Computed values

Q: What does r2SCAN give for Hf₂TaNiH₄ in P4/mmm?
A: The density ρ is 12.38 g/cm3, the energy relative to competing phases is 148 meV/atom, the cohesive energy is 4.66 eV/atom and the electronic density of states at the Fermi level N(EF) is 0.36 per eV per atom.

Q: What does r2SCAN give for Li₂ZnGa₂ in R3̄m?
A: The hyperbolic bandwidth is 0.00 eV, the metric chroma (C*) is 8, the L* colour parameter is 88, the a* (CIE 1976 L*a*b*) is -1, the b* (yellowness/blueness) is 8 and the minimum principal-axis plasma energy ħω_p,min is 6.51 eV.

Task: estimate the r2SCAN result for Li₈SrPt in Fm3̄m.
Answer: average volume per atom 24.4 Å³ per atom

Q: What does r2SCAN+rVV10 give for K2SnO2 in Pbcn?
A: The average volume per atom is 21.4 Å³ per atom.